PBEsol gives rhombohedral Ti₂GeN (R3̄m) a lowest optical-branch frequency at the BZ center (negative for an imaginary mode) of 123.3 cm⁻¹.
HSE06 predicts that a (100)-oriented surface of monoclinic Hf₂Ti₃Ge₄ (P2₁/c) (slab thickness = 12.9 Å) has a workfunction of 4.90 eV.
r²SCAN predicts that a (100)-oriented surface of orthorhombic AISe (slab thickness = 14.6 Å) has a computed lowest direct band-gap energy E_dir of 0.977 eV. As measured, bulk AgInSe2 (I-42d) has a band gap of 1.2 eV.
LDA predicts that Liᵢ⁰ in hexagonal Sr₂Zn₂Sb₂O (P6₃/mmc) (relative to the pure elements, supercell of 42 atoms) (remark: doubtful: it includes the strain energy of another functional's geometry) has a defect formation energy of -0.29 eV.
r²SCAN gives As_S in monoclinic Cu₂ZnSiS₂Te₂ (C2) (substituted fraction x = 1/8) (remark: doubtful) a substitution energy E_sub of 1.28 eV.
r2SCAN+D3(BJ) predicts that monoclinic ordered Hf₀.₈Zr₀.₂S₂ (C2/m) has a volume of 22.3 A^3/atom.
LDA predicts that rhombohedral Ti₃W₄ (R3̄m) has a computed energy band gap of 0.00 eV.
PBEsol gives a (101̄0)-oriented surface of hexagonal CrIr₅ (P6̄2m) (slab thickness = 16.2 Å) a workfunction of 5.16 eV.
SOGGA predicts that monoclinic NiPdPt₆Ge₄ (Pm) (remark: doubtful: it relaxed to a cell whose proportions differ from the given one's by over 8%) has a volume of 14.7 A^3/atom.
r²SCAN predicts that Br_Se in trigonal CdZn₇S₇Se (P3m1) (substituted fraction x = 1/4) has a substitution energy E_sub of 0.88 eV.
HISS predicts that Cu_Co (site 1 of 2) in cubic MgCo (Fd3̄m) (substituted fraction x = 1/12) has a density of states within about 0.4 eV of the Fermi energy of 0.297 states/eV per atom, a spin polarization near EF of -1.07 %, a net spin magnetisation per cell of 21.15 Bohr magnetons and a largest on-site spin moment of 2.026 Bohr magnetons.
optB88-vdW gives Pt_Au (site 3 of 4) in monoclinic Pd₃Au₇ (C2/m) (with 14.3% platinum) a density of states within about 0.4 eV of the Fermi energy of 0.657 states/eV per atom.
PBEsol gives Pd_Ca⁰ in orthorhombic CaPdO₃ (Cmcm) (30-atom host supercell) a net spin magnetisation per cell of 2 Bohr magnetons and a largest on-site spin moment of 0.806 Bohr magnetons.
LDA gives a (112̄0)-oriented surface of rhombohedral ordered In₀.₅Ga₀.₅F₃ (R3̄) (slab thickness = 7.8 Å) an ionization energy of 10.01 eV.
AM05 gives a (100)-oriented surface of tetragonal LaPtAuSi₂ (P4/nmm) (slab thickness = 8.6 Å) a density of states within about 0.2 eV of the Fermi energy of 0.572 states/eV per atom.
r²SCAN predicts that Si_Sb in tetragonal BaCdSbF (P4/nmm) (with 25% silicon) has a cell length a of 4.534 Å, an average distance from the dopant site to its 4 nearest neighbors of 2.738 Å and a relative variation of the volume per atom of -2.281 %.
rev-vdW-DF2 predicts that a (101)-oriented surface of tetragonal MgTaN₂ (I4₁/amd) (slab thickness = 7.7 Å) has a computed energy band gap of 0.00 eV.
r²SCAN predicts that monoclinic SnPb₅S₃Te₂Se (Cm) has a density ρ of 7.391 g/cm³, an average nearest-neighbor distance of 2.935 Å, a cell length a of 22.88 Å, a lattice parameter b of 4.353 Å, a lattice parameter c of 7.568 Å and a β (conventional cell) of 109.1 deg.
PBEsol gives tetragonal Ti₈Ta (I4/mmm) a single-crystal elastic constant C33 of 136.5 GPa, a single-crystal elastic constant C44 of 63.80 GPa, an isotropic Poisson ratio (VRH) of 0.387, a longitudinal sound speed in the polycrystalline material of 5.149 km/s, a transverse wave speed cT in a polycrystalline solid of 2.214 km/s and a Debye characteristic temperature from elastic data of 290.8 K.
r²SCAN predicts that triclinic Cu₄Hg₂SiGeS₄Se₄ (P1) has a volume of 21.2 A^3/atom.
OFR2 predicts that Pb substituting for Al in AlBiS2 (C2/m) (1 in 8) (remark: doubtful: it includes the strain energy of another functional's geometry) has a substitution energy E_sub of 3.25 eV.
BLYP predicts that a (0001)-oriented surface of hexagonal Ta₃Se₄ (P6₃/m) (slab thickness = 8.5 Å) has a density of states within about 0.2 eV of the Fermi energy of 0.784 states/eV per atom.
PET-OMat-S (machine-learned potential) predicts that tetragonal TaPd₅Al₄ (P4/mmm) has a volume of 14.9 A^3/atom.
r²SCAN gives tetragonal Cs₂UI₅Br (I4mm) (remark: doubtful: the gap is so narrow that the bands may be inverted) a directionally averaged hole effective mass (harmonic mean) of 1.664 m_e.
r²SCAN gives rhombohedral Ca₄RhAg₃ (R3̄m) a density of states within about 0.4 eV of the Fermi energy of 0.482 states/eV per atom.
SevenNet-0 (machine-learned potential) gives tetragonal TiNb₂Mo₂Co (I4/mmm) a volume of 15.8 A^3/atom.
PBEsol predicts that Mg substituting for V in ZnV2O4 (I41/amd) (1 in 8) has a cell length a of 5.844 Å, a lattice parameter c of 8.350 Å, an average distance from the dopant site to its 6 nearest neighbors of 2.058 Å and a relative variation of the volume per atom of -0.202 %.
r2SCAN+SOC predicts that orthorhombic Sc₈Sn₂SeS₅ (Immm) (remark: doubtful: it includes the strain energy of another functional's geometry) has an excess enthalpy over a mechanical mixture of Cmmm Sc₄SnSe₃ and Cmmm Sc₄SnS₃ of 16.75 meV per atom.
HISS predicts that a 2D sheet of monoclinic VSnS₄ (P2/c) (1-layer-thick film) (remark: doubtful: this k-mesh is coarse for a metal) has an ionization energy of 6.99 eV.
r²SCAN gives the (11-20) surface of PtCu3 (R-3m) (4.0 Å film) an average nearest-neighbor distance of 2.473 Å, a distance between the top and bottom atomic planes of the slab of 2.659 Å and a minimum interatomic distance of 2.352 Å.
HSE06 gives the (10-10) surface of ThNF (R-3m) (3.4 Å film) an E_vac − E_CBM of 3.19 eV.
r2SCAN+D3(BJ) predicts that a (100)-oriented surface of tetragonal Y₃Pd₂ (P4/mbm) (slab thickness = 3.8 Å) has a workfunction of 3.13 eV.